Computed values

r2SCAN predicts that Cu2CdGeSeS3 in Cm has a lattice thermal conductivity in its best direction at 300 K by the Boltzmann equation in r2SCAN of 4.82 W/(m K).
r2SCAN predicts that AlMg$_2$CuTe$_4$ in #121 has a density of 4.42 g/cm³, an energy above competing phases of 25 meV/atom and a cohesive energy of 3.22 eV/atom.
phonons alone in r²SCAN, at 300 K predicts that Zr3Nb2Ge3 in P63/mcm has a mean free path of electrons at 300 K in r2SCAN, with any correction for spin-orbit coupling of 3.9 nm and a phonon-limited resistivity at 300 K of 61.74 μΩ cm.
HSE06 gives AlCdCuTe$_3$ in #9 a computed least direct gap of 1.73 eV and a computed band gap with spin-orbit coupling of 1.53 eV.
r2SCAN predicts that a (121)-oriented surface of MgLiNaCl$_4$ in #74 has a surface energy of 0.24 J/m2.
r2SCAN predicts that the (10-10) surface of Hf3Zr9O4 in R32 has a surface energy of 1.98 J/m2.
r2SCAN gives CdAg$_2$GeS$_4$ in #33 a net moment of 0.00 μB/atom.
r²SCAN+rVV10 predicts that Au$_3$Ba$_2$Si in #69 has an energy of formation of -0.69 eV/atom.
r2SCAN predicts that MnVB$_3$ in #63 has a density of 5.73 g/cm³, an energy above competing phases of -2 meV/atom, a cohesive energy of 5.97 eV/atom and a states at Fermi level of 0.33 per eV per atom.
HSE06 predicts that Ag$_{10}$Si$_4$O$_{13}$ in #2 has a computed least direct gap of 1.68 eV.
r2SCAN gives GaZn$_2$Ag$_8$ in #12 a net moment of 0.00 μB/atom.
r²SCAN+U gives SrMnGe2O6 in C2/c a density of 4.87 g/cm³ and an energy above competing phases of -19 meV/atom.
r²SCAN+rVV10 predicts that a (011)-oriented surface of Sn$_2$CuCoSc$_2$ in #26 has a surface energy of 1.33 J/m2.
r2SCAN gives Ga$_2$FeSe$_4$ in #111 a shear modulus of 26 GPa and a Young's modulus of 67 GPa.
r²SCAN+D4 gives Y$_2$SCl$_2$ in #166 a volume of 24.1 Å³/atom.
r2SCAN gives Y$_2$O$_2$Se (yttrium oxyselenide) in #164 a computed Kane energy of the transition across the least direct gap of 0.00 eV.